formula; symmetry; system; functional; remark; result
reaction in which H2SO5 in water oxidizes the silicon–germanium bond of the SiGe model cluster Si(GeH3)(OH)2-GeH3; -; microsolvated by 3 additional waters, 1 M etchant with its components preassociated, oxidation via a stepwise route; ωB97M-V/C-PCM//B3LYP-D4; "this method missed its lab check; ωB97M-V's barriers for Ge and SiGe are far above those from measured etch rates"; "Gibbs energy of activation at 25 °C taken as the largest increase from the reactants or any preceding minimum 79.8 kJ/mol; log₁₀(k_TST/s⁻¹) per bond (25 °C, [preassociated etchant] = 1 M) -1.2"
gaseous SnF2I; -; name: difluoroiodotin; binary-encounter-Bethe (BEB) theory on G0W0 levels//ωB97X-D3(BJ); not checked against measurements; "electron-impact total ionization cross section (TICS) at 10 eV 0.00128 Å²; electron-impact total ionization cross section (TICS) at 12 eV 0.527 Å²; electron-impact total ionization cross section (TICS) at 15 eV 1.85 Å²; electron-impact total ionization cross section (TICS) at 20 eV 4.34 Å²; electron-impact total ionization cross section (TICS) at 30 eV 7.65 Å²; electron-impact total ionization cross section (TICS) at 50 eV 10.1 Å²"
wurtzite gallium nitride; P6_3mc; lithium interstitial next to a substitutional manganese impurity at the gallium site, charge 0, spin 5/2, about Cs symmetry, nucleus: Mn with 4 N at 1.99 to 2.15 Å and 1 Li at 2.31 Å, part of the defect and with the most spin; PBEsol on HSE06 geometries; "transition-metal guests' couplings missed their lab check; the orbital term is left out, and may be large"; "⁵⁵Mn isotropic hyperfine coupling constant -64.8 MHz; axial hyperfine constant b(⁵⁵Mn) (A∥ = A_iso + 2b) 0.18 MHz"
an O vacancy with added S near the interface of amorphous SiO2 on amorphous InGaZnO4 (model 2); -; 0.4 Å into the amorphous SiO2 from interface 1; HSE06 hybrid DFT; "one site in one model; the defect moves or rebonds away from this site; includes a wider rearrangement of the stack; this method missed its lab check"; (+3/+2) charge transition level above the VBM of amorphous InGaZnO4 0.96 eV
single Sb-for-Si substitution 4.6 Å deep in the Si/Ti-terminated C54-TiSi2(131) slab; -; indexed with a < b < c; rev-vdW-DF2; -; "perpendicular height of antimony measured from the outermost atoms of the clean surface -4.52 Å; off-site relaxation distance of antimony 0.06 Å; distance from the antimony atom to its nearest titanium neighbor 2.62 Å; distance from the antimony atom to its nearest silicon neighbor 2.71 Å; QTAIM charge of Sb -0.49 e; Δr_max (host atoms) 0.24 Å"
Si(110) with adsorbed H covering the rest of the surface; -; band of the Si-H stretch of SiH bonded to three Si (2 modes per cell) beside the reacting site before the step AsH3(g) → AsH2* + H* (at two bonded surface atoms (bare Si and bare Si)), 1.3 nm² per periodic cell; r2SCAN+rVV10; not checked against measurements; IR intensity per cell with the field normal to the surface 21 km/mol
zincblende SiGe; -; hydrogen interstitial next to a missing silicon atom, ordered compound, not a random alloy, M_tot(q = 0) = 1 μB, M_tot(q = -1) = 2 μB; DD-r2SCAN; the spin is unsure; "mass-weighted displacement ΔQ between charge states 0 and -1 3.40 amu^½ Å; ΔR_max between charge states 0 and -1 0.21 Å"
niobium disilicide (NbSi2); P6_222; migration of the hydrogen interstitial; r2SCAN+rVV10 on rescaled r2SCAN geometries; not checked against measurements; "migration energy for three-dimensional diffusion excluding zero-point energy 0.53 eV; activation energy for three-dimensional migration including r2SCAN zero-point energy 0.50 eV"
pristine β-Ga2O3(010); -; "surface Ga atom (bonded to 3 O, and to Zn of the adsorbate; 0.1 Å below the adsorbate-free surface's top heavy atom) beside reacted ZnEt2 (split into C2H5Zn (on Ga and O) and C2H5 (on Ga)), areal coverage of 0.73 per square nanometer"; HSE06 ΔSCF on r2SCAN+rVV10 geometries; "its lab check passed, but had no case like this; the surface is metastable, as it has a lower form; other products may be lower"; E_B(Ga 2p3/2) − E_B(substrate Ga 2p3/2) 0.15 eV
bulk diffusion of C in Mo; -; -; RPBE; the same calculation in r2SCAN missed its lab check; Arrhenius activation energy for diffusion, including any point-defect formation term 1.24 eV
oxygen vacancy in amorphous indium–magnesium–zinc oxide (In:Mg:Zn atomic ratio 3:1:2); -; mean over sites, E_F = E_CBM, vs. ½O2; r2SCAN meta-GGA; "a learned potential made the glass; not checked against measurements; some of its traps are shallow in r2SCAN, and may ionise in a larger cell"; formation energy of the defect in the 0 charge state 3.44 eV
hafnium carbide (HfC); Fm-3m; lanthanum diffusion via vacancies, occupying the Hf lattice site, associated with a missing Hf atom; RPBE on r2SCAN geometries; not checked against measurements; E_b(solute–vacancy), with E_b > 0 for attraction 2.21 eV
reaction Co(tmeda)Cl2* → CoCl2* + tmeda* on Co/Si-terminated CoSi(100) precovered with 14.1 Si per nm²; -; 1.56 nm² cell, tmeda: tetramethylethylenediamine; harmonic transition-state theory on optB88-vdW//rev-vdW-DF2; "the same calculation in rev-vdW-DF2 missed its lab check on clean surfaces' barriers; the surface itself rearranges; an adsorbed state may be short-lived; a lower path, on which other bonds change too, may exist; only an estimate, as no saddle converged; may be too fast, as any rise to the separated fragments isn't counted; further bonds break past the saddle"; "log10 k_fwd (s⁻¹) at 200 °C 7.5; log10 k_fwd (s⁻¹) at 300 °C 8.6; log10 k_fwd (s⁻¹) at 400 °C 9.4"
a single Mg adatom on Au(111); -; -; transition-state theory on r2SCAN+rVV10; "this method missed its lab check on barriers; only a scale, as the barrier is under 3 kT"; "adatom hop rate per path along the easy diffusion direction at 25 °C 3.8e+11 s⁻¹; adatom hop rate per path along the easy diffusion direction at 100 °C 5.7e+11 s⁻¹; adatom hop rate per path along the easy diffusion direction at 250 °C 9.2e+11 s⁻¹; adatom hop rate per path along the easy diffusion direction at 400 °C 1.2e+12 s⁻¹"
amorphous SiO2 of low density; -; reaction Si-O + NH3 → Si-NH2 + H-O of one molecule with one Si-O bond, lowest found in a search over such bonds; r2SCAN+rVV10; "barely checked against measurements; the glass is a bond-switching model; probably about 0.2 eV too low, to judge by coupled cluster on molecules"; relative TS energy ΔE_TS (w.r.t. the gas-phase reactant and guest-free glass) 0.56 eV
amorphous Sc2O3; -; one H2 molecule, at one cell's lowest site, centred 1.95 Å from the nearest atom of the undisturbed glass, closest contact H to O 1.85 Å, at rest; r2SCAN+rVV10; "a learned potential made the glass; bonds of the glass change; for the intact gas, which may also react with the glass"; "molecular Bader charge -0.04 e; molecular bond length d 0.757 Å; maximum atomic displacement of the glass 0.30 Å; host strain energy 0.25 eV"
monoclinic (P21/c) ZrO2 with La on 6.25% of the cation sites and Ta on 6.25% of the cation sites; -; clamped to the polar phase's (001) plane at +2% biaxial strain, in its own lowest orientation, one quasi-random Zr28La2Ta2O64 cell; r2SCAN meta-GGA; not checked against measurements; energy difference from the polar Pca2_1 film, E − E_film(Pca2_1) -61.8 meV per formula unit
gas-phase dissociative electron attachment e⁻ + NiCl2(SMe2) → NiCl(SMe2) + Cl⁻; -; -; CCSD(T)//ωB97X-D3(BJ); not checked against measurements; thermochemical threshold at 0 K -0.46 eV
reaction Cu(P(CH3)3)(Cp)* → Cu(P(CH3)3)* + (Cp)* on Al-terminated θ-CuAl2(001) precovered with 6.0 C2H5 per nm²; -; slab cell with a surface area of 1.83 nm²; rev-vdW-DF2; "this method missed its lab check on clean surfaces' barriers; the saddle has no imaginary mode on a rigid slab; the surface itself rearranges; the layer rearranges into a higher form than its reference, and a lower one may exist; the search may have missed a lower arrangement of the layer; getting through the layer probably has a higher barrier"; transition-state energy referenced to the vapour-phase reactant 1.52 eV
a-HfO2 with 6.7 surface OH sites per nm²; -; "band of the bend of OH bonded to two Hf (mixed with the antisymmetric Hf-O stretch of O bonded to two Hf; the 4th highest in wavenumber of 6 such; 5 modes per cell) at the reacting site before the step O-H* + O-HfCl3* → (O)2HfCl2* + HCl (earlier: HfCl4 binds at O-H and loses Cl as HCl), 1.2 nm² per periodic cell"; DFT (PBEsol); "not checked against measurements; one small patch, and a learned potential made the glass"; IR intensity per cell with the field normal to the surface 170 km/mol
gas-phase formation of WF4I2 and HF from WF5I and HI by protonolysis; -; -; transition-state theory with Eckart tunneling on r2SCAN-D4//ωB97X-D3(BJ); "the same calculation in ωB97M-V missed its lab check on rates; part of the path wasn't followed, so the barrier may be higher"; "log10 k at 100 °C (high-pressure limit, k in cm³ molecule⁻¹ s⁻¹) -27.0; log10 k at 200 °C (high-pressure limit, k in cm³ molecule⁻¹ s⁻¹) -24.2; log10 k at 300 °C (high-pressure limit, k in cm³ molecule⁻¹ s⁻¹) -22.3; log10 k at 400 °C (high-pressure limit, k in cm³ molecule⁻¹ s⁻¹) -20.9"
SiCl2F2 on Si-terminated ZrSi2(021) (cell axes c < a < b); -; -; rev-vdW-DF2; -; "d(F–Si) in the adsorbate 1.58 Å; d(Si–Cl) in the adsorbate 2.02 Å"
wurtzite AlN; P63mc; Li on Al's site next to Ti on Al's site, charge -2, spin 1/2, about Cs symmetry, nucleus: Ti with 4 N at 1.86 to 2.16 Å, part of the defect and with the most spin; DD-PBE0 on HSE06 geometries; -; Voronoi atomic spin population ρ 0.879 electrons
carbon (C); Fd-3m; oxygen on a lattice site next to beryllium on a lattice site, most stable geometry for each charge state; DD-r2SCAN; -; "lowest principal elastic dipole moment at charge -2 and E_F = E_v (positive sign: defect expands the lattice) 6.1 eV; intermediate principal double-force moment of the defect (elastic dipole, positive = expansive), charge -2, Fermi level at the top of the valence band 8.2 eV; largest eigenvalue of the defect force-dipole tensor at charge -2, with the Fermi level at the valence band edge (positive when the defect expands the lattice) 40.5 eV"